First-principles data

ZrSeS [P-3m1] was studied in r2SCAN+rVV10, where its magnetization M equals 0.00 μ_B/atom.